Calculated properties

bare Mo(110), surface Mo atom (bonded to H and 10 Mo, and to C and Al of the adsorbate; 0.1 Å above the adsorbate-free surface's top heavy atom) beside the adsorbed product of the step AlMe2* → AlMe* + Me* (earlier: AlMe3 monomer dissociates at its bond to Me), coverage 0.89 per nm² / RPBE ΔSCF on r²SCAN+rVV10 geometries (remark: its lab check passed, but had no case like this; the product may have lower forms) / Mo 3d5/2 core-level binding energy relative to E_F (calibrated against one experimental peak) 227.72 eV / Mo 3d5/2 CLS relative to the substrate component -0.18 eV